Calculated properties

SiCl3OC(CH3)(CHC(CH3)(O)) surface species on Co/Si-terminated CoSi(100) was studied in rev-vdW-DF2 (remark: a lower, chelated state may have been missed), where its longest Si-Cl bond length in the adsorbate equals 2.09 angstrom.